When the gas-phase reaction Si(CH3)3(OCH3) + cyclo[OSiH2OSiH2OSiH2] → Si(CH3)3(OSiH2OSiH2OSiH2OCH3) (second reactant: a molecular model of a siloxane ring of three Si; surface modeled: silica) is calculated with ωB97X-D3(BJ), the Hirshfeld charge on the less positive Si at the reaction site in the product is 0.45 e and the Hirshfeld charge on the more positive Si at the reaction site in the product is 0.47 e. We ran HISS on interstitial H atom in the vicinity of the a-SiO₂/a-InGaZnO₄ interface (0.6 Å into the amorphous InGaZnO4 from interface 2, bonded to 1 O at charge +1, bonded to 1 O at charge -1, Fermi level at the VBM of amorphous InGaZnO4, against H2 molecules) (remark: one site in one model; its depth differs with its charge; not checked against measurements) and found that its formation energy for a defect charge of +1 is -3.66 eV. We ran B2GP-PLYP-D3(BJ)//ωB97X-D3(BJ) on the gas-phase dissociation ZnMePh → ZnPh + CH3 (remark: not checked against measurements) and found that its ΔE_diss(0 K) is 3.08 eV. When the Hᵢ–C_{B} complex in h-boron nitride in P6₃/mmc (C_3v configuration in the 0 charge state, lattice constants fixed at measured values) is calculated with RPBE, the bond length r(H–C) in the defect centre is 1.093 Å. When an interstitial helium atom at an extrinsic-type stacking fault lying in the (111) plane of copper in Fm3̄m is calculated with RPBE on r2SCAN geometries (remark: not checked against measurements), the E_seg at the most favorable fault site, negative for attraction to the fault is -0.045 eV. When an In atom (bonded to 5 O at 2.04 to 2.23 Å) in amorphous In-Zn mixed oxide with a molar In-to-Zn ratio of 2:1 (defect-free quenched configuration #1) is calculated with r2SCAN with semicore states (remark: such values missed their lab check, which had only other elements; a learned potential made the glass; the sign means little, as η is near 1), the quadrupole coupling constant C_Q of ¹¹⁵In is -273 MHz. We ran r2SCAN on SnO₂ (P42/mnm) doped on the Sn site at an atomic ratio Ce/(Ce + Sn) = 2.08% (5.7×10²⁰ cm⁻³) (periodic array of neutral dopants, at the undoped r2SCAN lattice, site symmetry mmm) (remark: not checked against measurements) and found that its average first-shell distance around cerium is 2.207 Å, its smallest first-neighbour distance around cerium is 2.178 Å, its maximum Ce–ligand bond length is 2.221 Å, its distance of Ce from the ideal lattice position is 0.00 Å and its mean nearest-neighbour distance at the substitution site in the pristine host is 2.064 Å. We ran dielectric-dependent range-separated hybrid r2SCAN on Bi on Ga's site in free-standing monolayer GaSe (remark: such values missed their lab check) and found that its (0/-) CTL above the VBM is 2.97 eV, its (0/-) CTL below the CBM is 0.77 eV, its absolute (0/-1) transition level (vacuum level = 0) is -3.82 eV, its (-/2-) CTL above the VBM is 3.64 eV, its (-/2-) CTL below the CBM is 0.10 eV and its absolute (-1/-2) transition level (vacuum level = 0) is -3.16 eV. We ran r2SCAN on a Zn atom (bonded to 4 O; 3.81 Å from the defect) at an O vacancy holding one H (charge +1; as H on metal; the missing O was bonded to 4 Zn; nearest metals Zn at 1.7 Å, Zn at 2.1 Å, Zn at 2.8 Å, Zn at 3.2 Å and Zn at 3.6 Å) in amorphous Ga-Zn mixed oxide with a molar Ga-to-Zn ratio of 1:5 (remark: such values missed their lab check; a learned potential made the glass; includes a lasting rearrangement of the glass; the sign means little, as η is near 1) and found that its C_Q (e²qQ/h) of ⁶⁷Zn is -10.3 MHz and its EFG asymmetry parameter η is 0.99. We ran HSE06 on Na and Sc co-doped wurtzite ZnO (4.17% and 4.17% of cation sites, respectively) (zero external stress, random alloy modelled by one Zn₄₄Na₂Sc₂O₄₈ SQS) (remark: not checked against measurements) and found that its thickness-mode electromechanical coupling coefficient kt² is 8.9 %. We ran CCSD(T) with measured sublimation enthalpies on the reaction MoHCp(CO)3(g) + 5 HCOOH(g) → Mo(s) + 13 CO(g) + 8 H2(g) and found that its change in enthalpy on reaction, ΔH, at 298 K is 7.85 eV. When the etch step (*Si)Si(OH)3 + H2O(g) + H2O(g) → *SiH + H2O(g) + Si(OH)4(g) (H2O breaking the last Si-Si back bond, with a second H2O as the proton's relay; once the site has reacted with 2 H2O) on Si0.5Ge0.5(100)-(2×1), with one H on each dimer atom (at the Si that starts bonded to O at 1.63, O at 1.64, O at 1.65 and Si at 2.36 Å, whose 2.36 Å bond breaks, 1.22 nm² cell) is calculated with r2SCAN+rVV10 (remark: one random arrangement of the alloy), the zero-point energy correction to the barrier relative to the adsorbed reactant is -0.08 eV, the ZPE correction to the transition-state energy relative to the separated reactants is 0.13 eV and the vibrational zero-point term in the energy of co-adsorption of both unreacted molecules is 0.21 eV. When an O atom (bonded to 3 In at 2.07 to 2.13 Å) in amorphous In-Ga mixed oxide with a molar In-to-Ga ratio of 3:1 (defect-free quenched configuration #4) is calculated with HSE06 on r2SCAN geometries (remark: such values missed their lab check; a learned potential made the glass), the ¹⁷O quadrupolar coupling constant C_Q is 6.26 MHz. When an intermediate of the gas-phase reaction HfCl4 + SiH3OSiOSiH3 → Hf(SiCl(OSiH3)2)Cl3 (singlet, with both the old and the new bonds; second reactant: a molecular model of a twofold Si, which is a silylene; surface modeled: silica) is calculated with PW6B95-D3(BJ)//ωB97X-D3(BJ) (remark: not checked against measurements), the enthalpy change from the free reactants at 298 K is -105.6 kJ/mol. When Hf₀.₅Zr₀.₅O₂ (polar orthorhombic Pca2₁) doped with Mg on 3.12% of the cation sublattice and charge-balanced by vacancies on 1.56% of O sites (film orientation (111), biaxial strain 0%, alloy model: one Zr₁₆Hf₁₅MgO₆₃ SQS, domain state: single, tensor axes: 1 = long axis, 3 = P direction from the fluorite reference) is calculated with LDA (remark: not checked against measurements), the piezoelectric tensor component e33 is -1.46 C/m2, the piezoelectric tensor component e31 is -1.02 C/m2, the piezoelectric tensor component e32 is -1.45 C/m2, the piezoelectric tensor component e15 is -0.15 C/m2 and the piezoelectric tensor component e24 is 0.74 C/m2. We ran transition-state theory on rev-vdW-DF2//r2SCAN+rVV10 on the etch step (*CH2)SiF2(CH3) + HCl(g) → *CH3 + SiClF2(CH3)(g) (HCl breaking the last Si-C back bond) on α-cristobalite SiO₂(101) at a single-silanol coverage of 4.9 groups/nm² (cell area 1.63 nm²) (remark: r2SCAN+rVV10 missed its lab check on barriers) and found that its log10 of the reaction rate per free site in s⁻¹ from the gas phase at 1 Torr and 25 °C is -20.7, its log10 of the reaction rate per free site in s⁻¹ from the gas phase at 1 Torr and 250 °C is -10.8, its log10 of the reaction rate per free site in s⁻¹ from the gas phase at 1 Torr and 600 °C is -5.4, its log10(k/s⁻¹) for barrier crossing from the adsorbed state at 25 °C is -17.6, its log10(k/s⁻¹) for barrier crossing from the adsorbed state at 250 °C is -4.8 and its log10(k/s⁻¹) for barrier crossing from the adsorbed state at 600 °C is 1.9.